First-principles data

* OsKOBr₄ [#12]: vdW-DF-cx electronic density of states near the Fermi level (within about 0.2 eV) 0.922 states/eV per atom, largest single-site spin moment (m_max) 0.002 μ_B
* Y₄As₃Te [#194], Vac_As⁰ center (site 2 of 2), 48-atom host supercell, chemical potentials taken from the elemental phases: DFT (LDA) (remark: doubtful: it includes the strain energy of another functional's geometry) formation energy E_f 4.4 eV
* ordered Hf₀.₇₅Zr₀.₂₅Ru [#47], Vac_Hf⁰ center (site 1 of 2), 32-atom host supercell, chemical potentials taken from the elemental phases: r²SCAN+D3(BJ) formation energy E_f 4.5 eV
* CoZrGe [#62], (001) surface, 7.1 Å slab: SOGGA work function 3.5 eV
* IrAsTe [#198], (001) surface, 6.2 Å slab: BLYP (remark: doubtful: it includes the strain energy of another functional's geometry) surface energy σ 0.7 J/m2
* Y₆PSb₅ [#12]: DFT-HSE06 theoretical bandgap energy 0.0 eV
* LaUW2B8 [Amm2]: DFT-HSE06 theoretical bandgap energy 0.0 eV
* Ni₃Fr₂S₄ [#69], (110) surface, 10.1 Å slab: DFT-HSE06 EA 3.0 eV
* ZnBaGe₃ [#107], (100) surface, 4.7 Å slab: EV93 (remark: doubtful) electronic density of states near the Fermi level (within about 0.2 eV) 0.555 states/eV per atom
* Fe2Al, (0001) film, about 10 Å thick ({111} on the underlying cubic axes): PBEsol+DMFT theoretical bandgap energy 0.0 eV
* Hf₂Mg₃ [#166], Mgᵢ⁰ center, 35-atom cell, Mg-rich growth conditions: DFT-r2SCAN formation energy E_f 2.6 eV
* CrAgBaTe₃ [#11], (010) surface, 8.5 Å slab: HISS magnetic moment 0.5 μB per atom
* Sc₃BC₃ [#123]: DFT-r2SCAN electronic density of states near the Fermi level (within about 0.4 eV) 0.231 states/eV per atom
* ZnCu₂Sc₂ [#127], In_Zn center, 1 in every 6 substituted: DFT-r2SCAN ΔE_sub -0.8 eV
* AlGa₄BAs₄Sb₂ [#8]: DFT-HSE06 crystal density 5.179 g/cm^3, mean nearest-neighbour distance 2.335 Å, lattice parameter along the a axis 6.969 Å, lattice parameter b 12.02 Å, cell parameter along the c axis 6.968 Å, angle between the a and c axes of the conventional cell 109.1 degrees
* Ir₁₂Hf₃Sc [#123], Heᵢ⁰ center, 32 atoms/cell: rev-vdW-DF2 electronic density of states near the Fermi level (within about 0.4 eV) 0.746 states/eV per atom